Computed values

* YHf₂Ta (space group Pmm2, no. 25), -2.4% biaxial strain in the (001) plane: DFT-PBE average DOS within approximately ±0.2 eV of the Fermi level 1.081 states/eV per atom, energy relative to the unstrained structure 15.46 meV atom⁻¹, average in-plane normal stress (+ tensile, − compressive) -4.301 GPa
* rock-salt HfC (space group Fm3̄m, no. 225), +1.5% uniaxial strain along [001]: AM05 average DOS within approximately ±0.2 eV of the Fermi level 0.145 states/eV per atom, energy relative to the unstrained structure 4.168 meV atom⁻¹, uniaxial stress (tension positive) 7.075 GPa
* NbRu (space group P4/mmm, no. 123), +0.5% uniaxial strain along [110]: WC average DOS within approximately ±0.2 eV of the Fermi level 1.159 states/eV per atom, ⟨vF⟩ 4.658 10⁵ m/s
* Co₂PdNi₂ (space group R3̄m, no. 166): DFT-r2SCAN average DOS within approximately ±0.2 eV of the Fermi level 1.067 states/eV per atom, electron spin polarization in an energy window around EF -74.16 %, maximum spin magnetic moment on a single atom 1.982 μ_B
* TiMo (space group Cmmm), +2% uniaxial strain along [001]: DFT-PBE average DOS within approximately ±0.2 eV of the Fermi level 1.342 states/eV per atom, ⟨vF⟩ 4.090 10⁵ m/s, energy relative to the unstrained structure 3.386 meV atom⁻¹, uniaxial stress (tension positive) 2.478 GPa
* WC-type NbN (space group P-6m2), +1% biaxial strain in the (0001) plane: DFT-PBEsol average DOS within approximately ±0.2 eV of the Fermi level 0.126 states/eV per atom, energy relative to the unstrained structure 4.931 meV atom⁻¹, average in-plane normal stress (+ tensile, − compressive) 7.444 GPa
* AlTaC₂ (space group P4/mmm, no. 123): r²SCAN+rVV10 average DOS within approximately ±0.2 eV of the Fermi level 0.190 states/eV per atom, ⟨vF⟩ 5.229 10⁵ m/s
* Hf₄WC₅ (space group R3̄m, no. 166): LAK average DOS within approximately ±0.2 eV of the Fermi level 0.169 states/eV per atom
* Mg3Mn (space group Pm-3m): DFT (LDA) average DOS within approximately ±0.2 eV of the Fermi level 0.764 states/eV per atom, ⟨vF⟩ 4.262 10⁵ m/s, electron spin polarization in an energy window around EF -51.69 %, maximum spin magnetic moment on a single atom 3.370 μ_B
* Co₂CuIn (space group P3m1, no. 156), on the lattice of Co2CuAl: PW91 average DOS within approximately ±0.2 eV of the Fermi level 0.765 states/eV per atom, maximum spin magnetic moment on a single atom 1.675 μ_B
* InB₂Sb₃ (space group P3m1, no. 156): DFT (LDA) average DOS within approximately ±0.2 eV of the Fermi level 0.373 states/eV per atom
* ZnSnBi₂ (space group R3m, no. 160), +3% shear strain between [11-20] and [0001]: DFT-PBEsol average DOS within approximately ±0.2 eV of the Fermi level 0.161 states/eV per atom, ⟨vF⟩ 6.038 10⁵ m/s, energy relative to the unstrained structure 1.038 meV atom⁻¹, shear component of the stress tensor 0.338 GPa
* HfZrTiN3 (space group P3m1), -0.75% biaxial strain in the (0001) plane: PW91 average DOS within approximately ±0.2 eV of the Fermi level 0.349 states/eV per atom
* MnFePt3Ni3 (space group P-4m2): RPBE average DOS within approximately ±0.2 eV of the Fermi level 0.609 states/eV per atom, electron spin polarization in an energy window around EF -32.94 %, maximum spin magnetic moment on a single atom 3.810 μ_B
* AsTe (space group Fm3̄m, no. 225): DFT-PBE average DOS within approximately ±0.2 eV of the Fermi level 0.519 states/eV per atom, ⟨vF⟩ 15.11 10⁵ m/s
* Ni₃AgBi (space group P6̄m2, no. 187): r²SCAN+rVV10 average DOS within approximately ±0.2 eV of the Fermi level 0.727 states/eV per atom
* Ni₂Cu₃ (space group C2/m, no. 12): DFT-PBEsol (remark: doubtful: the average over energy may be far from the value at the Fermi level itself, and can even change the other way) average DOS within approximately ±0.2 eV of the Fermi level 0.820 states/eV per atom
* Mg₃Pd₃As₄ (space group P4̄3m, no. 215), +1.6% uniaxial strain along [111], other dimensions held: DFT-PBE average DOS within approximately ±0.2 eV of the Fermi level 0.538 states/eV per atom
* AuCuIn (space group F4̄3m, no. 216): RPBE average DOS within approximately ±0.2 eV of the Fermi level 0.424 states/eV per atom
* rock-salt NbC (space group Fm3̄m, no. 225): DFT-PBE average DOS within approximately ±0.2 eV of the Fermi level 0.371 states/eV per atom, ⟨vF⟩ 8.034 10⁵ m/s
* WRuP2Cl2 (space group P-6m2): DFT (LDA) average DOS within approximately ±0.2 eV of the Fermi level 0.465 states/eV per atom
* Sr₂FeTaO₆ (space group P4/mmm, no. 123): DFT-PBEsol average DOS within approximately ±0.2 eV of the Fermi level 0.268 states/eV per atom, electron spin polarization in an energy window around EF -42.78 %, maximum spin magnetic moment on a single atom 3.034 μ_B
* GaB3N3Sb (space group Pmm2): PBE+D3(BJ) average DOS within approximately ±0.2 eV of the Fermi level 0.117 states/eV per atom
* MoCo₂B₄ (space group Immm, no. 71), -1% uniaxial strain along [001]: DFT (LDA) average DOS within approximately ±0.2 eV of the Fermi level 0.272 states/eV per atom, energy relative to the unstrained structure 1.438 meV atom⁻¹, uniaxial stress (tension positive) -5.912 GPa
* LaPt₂Si (space group R3̄m, no. 166): r²SCAN+rVV10 average DOS within approximately ±0.2 eV of the Fermi level 0.416 states/eV per atom, ⟨vF⟩ 6.585 10⁵ m/s
* TaSi2C3 (space group P3m1), +3% uniaxial strain along [0001]: SCAN average DOS within approximately ±0.2 eV of the Fermi level 0.383 states/eV per atom
* HfZrC2 (space group P4/mmm): DFT-PBEsol average DOS within approximately ±0.2 eV of the Fermi level 0.143 states/eV per atom
* TiAg (space group P4/nmm, no. 129), on the lattice of TiCu: r²SCAN+rVV10 average DOS within approximately ±0.2 eV of the Fermi level 0.434 states/eV per atom, ⟨vF⟩ 4.957 10⁵ m/s
* SnPbO3 (space group Pm-3m): DFT (LDA) (remark: doubtful) average DOS within approximately ±0.2 eV of the Fermi level 0.126 states/eV per atom
* HgPbO₃ (space group R32, no. 155), -2% biaxial strain in the (0001) plane: DFT-PBE (remark: doubtful) average DOS within approximately ±0.2 eV of the Fermi level 0.154 states/eV per atom
* BaGeSi (space group R3m, no. 160): TPSS average DOS within approximately ±0.2 eV of the Fermi level 0.281 states/eV per atom, ⟨vF⟩ 3.921 10⁵ m/s
* ordered PdGe₀.₅Si₀.₅ (space group P2₁/m, no. 11), +0.75% uniaxial strain along [010]: DFT-PBE average DOS within approximately ±0.2 eV of the Fermi level 0.279 states/eV per atom